DFT results

Li2BaGeO4 in I-42m / TASK (remark: doubtful) / m_h* (harmonic average over directions) 1.248 m₀
Be4SO3 in Cm / PBEsol (remark: doubtful) / m_h* (harmonic average over directions) 0.492 m₀
Mg3BeO4 in Cm / PBEsol / m_h* (harmonic average over directions) 1.121 m₀ / Γ-point frequency of the computational cell's topmost phonon branch 717.3 cm⁻¹
MgZnGe2P4 in I-4 / PBEsol / m_h* (harmonic average over directions) 0.227 m₀ / G_VRH 38.55 GPa / aggregate Young's modulus Y (VRH) 98.79 GPa / single-crystal elastic constant C11 111.8 GPa / single-crystal elastic constant C12 56.21 GPa
Li2TlSbO4 in I-42m / LDA / m_h* (harmonic average over directions) 1.282 m₀
K2CaZnF6 in Fm-3m / r2SCAN (remark: doubtful) / m_h* (harmonic average over directions) 2.099 m₀
LiCu3TiTe4 in P-43m / r2SCAN / m_h* (harmonic average over directions) 0.455 m₀
Li2MgPbSe3S in P1 / LDA / m_h* (harmonic average over directions) 0.482 m₀
Mg2CdZnO4 in R3m / PBEsol+D3(BJ) / m_h* (harmonic average over directions) 1.141 m₀
HfSn3S7Se in P3m1 / LDA / m_h* (harmonic average over directions) 0.521 m₀
Ba6SeSTe4 in C2/m / r2SCAN / m_h* (harmonic average over directions) 0.498 m₀
RbInO2 in R-3m / PBEsol (remark: doubtful) / m_h* (harmonic average over directions) 1.313 m₀
YCuS2 in P-42_1m / r2SCAN (remark: doubtful) / m_h* (harmonic average over directions) 1.052 m₀
Li4HCl2Br in P2/m / r2SCAN (remark: doubtful) / m_h* (harmonic average over directions) 1.972 m₀
HfPdGe in F-43m / PBEsol / m_h* (harmonic average over directions) 0.447 m₀ / G_VRH 60.05 GPa / aggregate Young's modulus Y (VRH) 159.1 GPa / single-crystal elastic constant C11 203.2 GPa / single-crystal elastic constant C12 125.0 GPa
Ba4SbAs3O14 in C2/m / r2SCAN+D3(BJ) / m_h* (harmonic average over directions) 1.533 m₀
Cs2InGaSe4 in C2 / r2SCAN / m_h* (harmonic average over directions) 1.475 m₀ / Γ-point frequency of the computational cell's topmost phonon branch 263.6 cm⁻¹ / CsInSe2–CsGaSe2 mixing energy (C2/c endmembers as reference) 4.782 meV per atom
Na2LaYSe4 in P2/m / r2SCAN / m_h* (harmonic average over directions) 0.684 m₀
Bi4Se3O4 in Amm2 / r2SCAN (remark: doubtful) / m_h* (harmonic average over directions) 0.457 m₀
NaLuPoTe in R3m, 1 + 1 superlattice / WC / m_h* (harmonic average over directions) 0.233 m₀
NaAsSe2 in R-3m / mBEEF (remark: doubtful) / m_h* (harmonic average over directions) 0.788 m₀
ordered Sn0.75Ge0.25S in Pm / rev-vdW-DF2 / m_h* (harmonic average over directions) 0.426 m₀
B4PN3 in Imm2 / HSE06 / m_h* (harmonic average over directions) 0.757 m₀
La2YScO8 in Cm / LDA / m_h* (harmonic average over directions) 1.883 m₀